DFT results

crystal	space group	case	method	remark	result
Sr₂Pt₄Ga₃As	C222	-	r²SCAN+rVV10	doubtful: the cells may differ in a second way, such as a distortion that only some of them made, so their differences needn't come from the stated change	density of states within about 0.4 eV of the Fermi level 0.365 states/eV per atom
Ti₆Ge₂Si	P31m	point defect Sb_Si, on 1 of 6 sublattice sites	r²SCAN	-	density of states within about 0.4 eV of the Fermi level 0.632 states/eV per atom
Pt3TeS2Se3	P3m1	neutral S vacancy (site 1 of 2), 36-atom cell	GFN1-xTB (tight binding)	-	density of states within about 0.4 eV of the Fermi level 0.347 states/eV per atom
ZrNb3V8	P3m1	Hf substituting for V (site 2 of 4), 1 in 24	r²SCAN	-	density of states within about 0.4 eV of the Fermi level 1.154 states/eV per atom
In₂Ga₂N₃As	Cm	point defect Fᵢ⁰, 32 atoms per supercell	r²SCAN	-	density of states within about 0.4 eV of the Fermi level 0.066 states/eV per atom
HfPt₂Ni	P4/mmm	-	vdW-DF-cx	-	density of states within about 0.4 eV of the Fermi level 0.290 states/eV per atom
Pt₃Sn₄	R-3m	point defect Va_Sn⁰ (6-fold site), 28 atoms per supercell	HSE	-	density of states within about 0.4 eV of the Fermi level 0.294 states/eV per atom
La₂MnPt₃As₄	P-4m2	point defect Va_Pt⁰ (4-fold site), 30 atoms per supercell	vdW-DF-cx	not the ground state	density of states within about 0.4 eV of the Fermi level 0.507 states/eV per atom; spin polarisation near the Fermi level -30.93 %; net spin moment of the cell 10.75 μB; largest spin moment on one atom 3.537 μB